DFT results

At the RPBE//rev-vdW-DF2 level, the Rh(111) surface reaction between an adsorbed hfac ligand and H2O* that produces H(hfac)* and OH* (Hhfac: hexafluoroacetylacetone (enol), hfac: hexafluoroacetylacetonate) (remark: the saddle is mainly another motion than the bond's breaking) shows an activation barrier from the separately adsorbed reactants of 0.34 eV.
According to HSE06 ΔSCF on r2SCAN+rVV10 geometries, an O atom (bonded to C and Ni; one of 4 alike) of gaseous bis(acetylacetonato)nickel (Ni(acac)2) (molecule in vacuo) (remark: its lab check passed, but lacked some of these elements) has a core-level O 1s binding energy (from the vacuum level, calibrated to one measured line) of 537.03 eV and a core-level O 1s binding-energy shift (relative to O bonded to 2 H in gaseous H2O) of -2.87 eV.
At the ωB97M-V//ωB97X-D3(BJ) level, the gas-phase dissociation SiH3(vinyl)⁺ → SiH3 + C2H3⁺ (remark: not checked against measurements) shows a dissociation energy at 0 K of 2.87 eV.
At the B2GP-PLYP-D3(BJ)//ωB97X-D3(BJ) level, the reaction GeF(NH2)3(g) + e⁻ → GeF(NH2)2(g) + NH2⁻(g) (remark: not checked against measurements) shows a thermochemical threshold energy at 0 K of 3.15 eV.
According to HISS, C on O's site in alpha-quartz SiO2 (P3221) (net spin 1 μB at charge +1 and 2 μB at charge 0, in a metastable form at charge 0) (remark: one charge is never the lowest (negative U); this method missed its lab check) has a transition level above valence band (+1/0) of 5.63 eV and a transition level below conduction band (+1/0) of 3.35 eV.
At the RPBE-D3//r2SCAN+rVV10 level, SiMe3Cl adsorbed on bare monoclinic HfO2(001) (coverage 0.95 per nm², reacted: split into SiC3H9 (on O) and Cl (on Hf), 1 Si-Cl bond opened) (remark: not checked against measurements; the surface is metastable, as it has a lower form; other products may be lower) shows a reactive adsorption energy from the gas (negative if exothermic) of -2.37 eV.
According to r2SCAN+rVV10 on rescaled PBEsol geometries, a large two-dimensional adatom island on the (0001) face of Ru (ruthenium) (No. 194) (unreconstructed, Wulff shape at 0 K from the close-packed steps (A and B in turn) and the open step along [1-100]) (remark: this method missed its lab check; not converged with the slab's thickness or the k-mesh; run without spin, though a magnetic state lies lower) has a ratio of the island's greatest width to its least of 1.13, a share of the island's perimeter (taken by the close-packed steps (A and B in turn)) of 93 % and a share of the island's perimeter (taken by the open step along [1-100]) of 7 %.
According to HSE06, Cu in an interstitial position in α-alumina (No. 167) (q = +2, S = 1/2, approximately Ci symmetry) has a net spin on all the Al atoms of 0.00 electrons, a net spin on all the Cu atoms of 0.70 electrons and a net spin on all the O atoms of 0.30 electrons.
According to r2SCAN with semicore states, an O atom (bonded to 2 In and 1 Ga at 1.83 to 2.13 Å) in low-density amorphous InGaZnO4 (4.75 g/cm³) (sample 8, generated by quenching, no defect introduced) (remark: such values missed their lab check; a learned potential made the glass) has a quadrupole coupling C_Q of ¹⁷O of 4.34 MHz.
According to PBEsol, the Σ57 (445)[1-10] symmetric tilt grain boundary in CsCl-type RhAl (remark: not checked against measurements; a lower structure may exist) has a work of separation of 3.32 J/m².
At the r2SCAN level, Si migration by the vacancy mechanism in Ti2AlN (P63/mmc) (on Al's site, paired with a vacancy of Al) (remark: this method missed its lab check; diffusion in real samples may be far faster) shows an activation energy of diffusion with equilibrium vacancies (against bulk Al) of 3.93 eV.
At the LAK ΔSCF on r2SCAN geometries level, an In atom (neighbours O at 2.08, 2.13, 2.17 and 2.24 Å; H at 1.89 Å; nearest metal In at 3.17 Å; 1.88 Å from the defect) at an O vacancy holding one H (charge +1; as H on metal; the missing O was bonded to 3 In; nearest metals In at 1.9 Å, In at 2.0 Å, In at 2.9 Å, In at 3.6 Å and In at 3.7 Å) in In2O3 in the amorphous phase (remark: not checked against measurements; a learned potential made the glass; without the cell's charged background, about 0.2 eV higher per unit of positive charge) shows a core-level In 3d binding-energy shift (relative to its element's mean in the defect-free film) of 0.54 eV.
According to HSE06, F_S point defect in suspended monolayer 1T-ZrS2 (remark: depends on the cell's size; a lower bound, as the guest's own compounds aren't counted; not checked against measurements) has a formation energy when neutral (Zr-rich, with F from F2 gas) of -4.60 eV and a formation energy when neutral (S-rich, with F from F2 gas) of -1.96 eV.
At the PBE0-D3(BJ)//ωB97X-D3(BJ) level, gas-phase negative ion formation via e⁻ + TaO(OH)3 → Ta(OH)3 + O⁻ (remark: not checked against measurements) shows a thermochemical threshold energy at 0 K of 6.66 eV.
According to HSE06 on r2SCAN geometries, the nearest metal to an H on metal at an O vacancy holding one H (charge -1; with two electrons trapped on metals) in amorphous Ga2O3 (remark: such values missed their lab check; a learned potential made the glass; some sites include a lasting rearrangement of the glass; most sites are probably less stable than at charge +1) has a size of the quadrupole coupling C_Q of ⁷¹Ga (mean over 10 sites where that is Ga) of 24.7 MHz, a size of the quadrupole coupling C_Q of ⁷¹Ga (lowest of 10 sites where that is Ga) of 15.4 MHz, a size of the quadrupole coupling C_Q of ⁷¹Ga (highest of 10 sites where that is Ga) of 40.3 MHz, a scatter (1σ) of the size of the quadrupole coupling C_Q of ⁷¹Ga (over 10 sites where that is Ga) of 9.3 MHz, a size of the quadrupole coupling C_Q of ⁷¹Ga (mean over the 3 sites where it's bonded to 3 O and 1 H) of 20.2 MHz and a size of the quadrupole coupling C_Q of ⁷¹Ga (mean over the 7 sites where it's bonded to 4 O and 1 H) of 26.7 MHz.
According to HSE06 on r2SCAN+rVV10 geometries, a bilayer of α-In2Se3-type Ga2Se3 (fourfold side down) on α-In2Se3-type Ga2Se3 (fourfold side up) in AcBbA CbBaC stacking (stacking listed bottom to top, anions in uppercase) (remark: not checked against measurements) has a valence band maximum relative to the vacuum above (at 0.32 of the way from Γ to M) of -6.623 eV, a share of the valence band maximum on layer 1 from the bottom of 50 %, a share of the valence band maximum on layer 2 from the bottom of 50 %, a conduction band minimum relative to the vacuum above (at Γ) of -4.972 eV, a share of the conduction band minimum on layer 1 from the bottom of 50 % and a share of the conduction band minimum on layer 2 from the bottom of 50 %.
According to PBEsol at r2SCAN's lattice, the complex formed by substitutional C and Co in an interstitial position in diamond cubic silicon (No. 227) (charge 0, C2v symmetry, local vibrational mode: the 2nd highest of 3 found about its light atoms) (remark: further local modes may be missing) has a harmonic wavenumber (64-site cell, one k-point) of 603 cm-1.
At the r2SCAN+rVV10 level, single Au atom on suspended monolayer h-BN with a six-atom nanopore (one ring missing) (remark: this method missed its lab check) shows a binding energy (at its deepest site, against the free atom, positive if bound) of 4.13 eV, an energy relative to bulk Au (at its deepest site) of -0.31 eV and an energy relative to an adatom on the pristine sheet (at its deepest site) of -3.59 eV.
At the r2SCAN-D4//ωB97X-D3(BJ) level, the gas-phase dissociative electron attachment e⁻ + SeMeCl → SeMe⁻ + Cl (remark: not checked against measurements) shows a thermochemical threshold energy at 0 K of 0.99 eV.
According to r2SCAN+rVV10, the La_Hf point defect in Pca21-HfO2, located at the 90° domain wall (head-to-tail configuration, wall plane (011)) (b/c-exchange twin generated by (a,c,b), defect carrying charge -1 at (0.5, 0.5, 0) in the high-symmetry nonpolar cell, 1 per 74 Å² of twin wall, each O ion keeps its cation tetrahedron as the wall shifts) (remark: not checked against measurements; the periodic cell distorts the wall's potential step; the wall slides freely from some places; uncorrected for its images' field, which can attract the wall) has a highest overall climb for the wall to pass the defect (easier direction) of 0.482 eV and a highest overall climb for the wall to pass the defect (harder direction) of 0.552 eV.
According to optB88-vdW//rev-vdW-DF2, HCN adsorbed on Ir(111) precovered with 5.8 CH per nm² (1.03 nm² cell) (remark: the same calculation in rev-vdW-DF2 missed its lab check on clean surfaces) has an adsorption energy (negative if bound) of -0.90 eV and a change in adsorption energy from the clean surface (positive if weaker) of 0.38 eV.
At the harmonic transition-state theory on r2SCAN+rVV10//rev-vdW-DF2 level, the reaction NH* + O* → OH* + N* on Al-terminated Al3Ti(110) (remark: the same calculation in rev-vdW-DF2 missed its lab check on barriers) shows a log10 of the forward rate constant in s⁻¹ (200 °C, per site at unit coverages) of 0.6, a log10 of the forward rate constant in s⁻¹ (300 °C, per site at unit coverages) of 2.9, a log10 of the forward rate constant in s⁻¹ (400 °C, per site at unit coverages) of 4.5 and a log10 of the backward rate constant in s⁻¹ (300 °C, per site at unit coverages) of 13.1.
According to ωB97M-V//ωB97X-D3(BJ), the gas-phase dissociative ionization e⁻ + AlMe2(OH) → AlMe(OH) + CH3⁺ + 2 e⁻ (remark: not checked against measurements) has a thermochemical threshold energy at 0 K of 13.35 eV.
According to r2SCAN-D4//ωB97X-D3(BJ), the gas-phase dissociative ionization e⁻ + SiHCl2 → SiCl2 + H⁺ + 2 e⁻ (remark: not checked against measurements) has a thermochemical threshold energy at 0 K of 15.82 eV.